We ran r2SCAN+rVV10 on the (10-1) surface of Sr6Bi2AsP [P21/c] (ending in 2 Sr over Sr, from the bulk band edges) and found that its E_vac − E_VBM is 3.2 eV.
We ran r²SCAN on a (101̄1) slab of Y₂ScN₃ [#164] (outermost layer half a plane of Sc, subsurface N, from the bulk band edges) and found that its E_vac − E_VBM is 2.8 eV.
We ran r²SCAN on the (102) surface of BaLa2FeS5 [I4/mcm] (ending in La over S, from the bulk band edges) and found that its E_vac − E_VBM is 3.8 eV.
When a (101̄0) slab of BaCoO₂ [#152] (outermost layer half a plane of CoO, subsurface CoO, from the bulk band edges) is calculated with HSE, the E_vac − E_VBM is 4.6 eV.